Calculated properties

Sn2Pb3Se2Te3(100) surface (#12), d_slab = 6.4 Å by HSE06 hybrid DFT (remark: doubtful: it includes the strain energy of another functional's geometry) => γ_surf 0.4 J/m2
Y2IrNi3Ga4 (C222) by r2SCAN meta-GGA => near-Fermi-level density of states (DOS, window half-width ≈ 0.4 eV) 0.578 states/eV per atom
tetragonal WO3 (P4/ncc), Sc substituting for W, 1 in 8 by DFT (PBEsol) (remark: doubtful) => total spin magnetic moment of the cell 2.995 μ_B
Ga5NPAs3(100) surface (#44), d_slab = 7.6 Å by r²SCAN+D3(BJ)-ATM (remark: doubtful: it includes the strain energy of another functional's geometry) => γ_surf 0.8 J/m2